Computed values

zincblende boron arsenide, point defect Se_As, in the growth that favours it most, with chemical potentials relative to the elements of -0.24 eV for Se and 0 eV for As / r2SCAN with HSE06 band edges (remark: not checked against measurements) / formation energy at the VBM for charge state +1 0.70 eV / midgap formation energy 1.61 eV
m-zirconium oxide, point defect Cr_Zr, in the growth that favours it most, with chemical potentials relative to the elements of -4.49 eV for Cr and -9.04 eV for Zr / r2SCAN with HSE06 band edges (remark: not checked against measurements) / formation energy at the VBM for charge state +2 -0.80 eV / formation energy at the VBM for charge state +1 0.19 eV / formation energy at the VBM for charge state 0 1.51 eV / formation energy at the VBM for charge state -1 3.43 eV / formation energy at the VBM for charge state -2 8.10 eV / midgap formation energy 0.83 eV
zinc-blende CdS (F-43m), B on Cd's site, in the growth that favours it most, with chemical potentials relative to the elements of -0.24 eV for B and -0.9 eV for Cd / r2SCAN with HSE06 band edges (remark: not checked against measurements) / formation energy at the VBM for charge state +1 0.00 eV / midgap formation energy 1.05 eV
carbon (Fd-3m, cubic), point defect Ti_C, in the growth that favours it most, with chemical potentials relative to the elements of -2.09 eV for Ti and 0.12 eV for C / r2SCAN with HSE06 band edges (remark: not converged with the cell's size; not checked against measurements) / formation energy at the VBM for charge state +1 10.81 eV / formation energy at the VBM for charge state 0 11.12 eV / formation energy at the VBM for charge state -1 15.36 eV / formation energy at the VBM for charge state -2 21.33 eV / midgap formation energy 11.12 eV
2H-molybdenum diselenide, point defect Zn_Mo, in the growth that favours it most, with chemical potentials relative to the elements of -1.66 eV for Zn and -2.27 eV for Mo / r2SCAN+rVV10 with HSE06 band edges (remark: a lower state may be missing; not checked against measurements) / formation energy at the VBM for charge state -3 6.63 eV
HfZrO4 (Cmmm), S on O's site, on the 4j site with 2 Hf + 1 Zr neighbours at a mean 2.10 Å, with the pure elements as reservoirs / hybrid DFT (HSE06) (remark: an unsure finite-size correction; not checked against measurements) / formation energy at the VBM for charge state +6 -7.16 eV
arsenic(III) selenide (C2/m, monoclinic), point defect N_Se, on the 4i site with 3 As neighbours at a mean 2.59 Å, in the growth that favours it most, with chemical potentials relative to the elements of -1.03 eV for N and -0.2 eV for Se / r2SCAN+rVV10 with HSE06 band edges (remark: not checked against measurements) / formation energy at the VBM for charge state +1 3.35 eV / formation energy at the VBM for charge state -1 3.18 eV / midgap formation energy 2.65 eV
Aurivillius-phase SBT (Cmc21, orthorhombic), point defect Ga_Bi, with the pure elements as reservoirs / hybrid DFT (HSE06) (remark: a lower state may be missing; not checked against measurements) / formation energy at the VBM for charge state -2 6.58 eV